Calculated properties

r2SCAN predicts that the Cd₅SSe₄ (1 0 0) surface (I-4, no. 82) (14.3 Å thick) has a surface energy of 0.7 J/m2. PBEsol gives the (10-10) surface of NbMo6 (R-3) (3.4 Å film) a surface energy of 3.2 J/m2. EAM (force field) gives the AuAg₂ (1 0 0) surface (Immm, no. 71) (10.0 Å thick) a surface energy of 1.1 J/m2. r2SCAN predicts that the Ga₃NPAs (0 1 0) surface (Imm2, no. 44) (7.4 Å thick) has a surface energy of 0.7 J/m2. r2SCAN+rVV10 predicts that the (11-20) surface of Hg2Zn3Se3Te2 (R3m) (4.2 Å film) (remark: doubtful: it includes the strain energy of another functional's geometry) has a surface energy of 0.3 J/m2. PBEsol predicts that the SrBe₂PAs (1 0 0) surface (I4mm, no. 107) (3.7 Å thick) (remark: doubtful: the cells may differ in a second way, such as a distortion that only some of them made, so their differences needn't come from the stated change) has a surface energy of 0.7 J/m2. r2SCAN gives the HfAgCuIn (1 1 0) surface (F-43m, no. 216) (6.9 Å thick) a surface energy of 1.3 J/m2. PBEsol predicts that the NaLiTe (1 0 0) surface (P4/nmm, no. 129) (11.2 Å thick) has a surface energy of 0.4 J/m2. r2SCAN+rVV10 predicts that the Zr₂O (11-20) surface (P-3m1, no. 164) (4.9 Å thick) has a surface energy of 2.1 J/m2. PBEsol predicts that the FeCoPt₄Ni₄ (1 1 0) surface (P4mm, no. 99) (5.6 Å thick) has a surface energy of 2.5 J/m2. PBEsol+D3(BJ) predicts that the In₃BiSe (1 0 0) surface (P2₁/m, no. 11) (6.5 Å thick) (remark: doubtful: it includes the strain energy of another functional's geometry) has a surface energy of 0.6 J/m2. PBEsol predicts that the SrMn₂F₆ (10-11) surface (P-31m, no. 162) (7.0 Å thick) has a surface energy of 0.4 J/m2. PET-OMat-S (machine-learned potential) predicts that the MgMnAu₂ (1 1 0) surface (Fm-3m, no. 225) (6.8 Å thick) has a surface energy of 0.9 J/m2. r2SCAN predicts that the (11-20) surface of Mg3La2Zn3 (R3m) (12.5 Å film) has a surface energy of 1.0 J/m2. r2SCAN gives the Sr₂Ag₂In (1 0 1) surface (P4/mbm, no. 127) (9.4 Å thick) a surface energy of 0.6 J/m2. PET-OMat-S (machine-learned potential) predicts that the (100) surface of Na2PtTe2 (Cmc21) (7.8 Å film) has a surface energy of 0.5 J/m2.